Simulation summary

When C1 Cr1 Ni1 [R-3m] is calculated with r2SCAN, the net magnetic moment is 0.00 μB/atom.
When Cu2MnWTe5 [P-421m] is calculated with r2SCAN+rVV10, the bulk modulus is 24 GPa.
When Bi2 O6 Ti1 Zn1 [R3] is calculated with r2SCAN, the computed least direct gap is 3.27 eV.
When C6 Mo1 Ti5 [C2/m] is calculated with r2SCAN, the density is 5.57 g/cm³, the energy above competing phases is 18 meV/atom, the cohesive energy is 7.08 eV/atom and the states at Fermi level is 0.31 per eV per atom.